Ho2PSe (Pmmn), (102) surface | DFT (r2SCAN) | surface energy 0.78 J/m²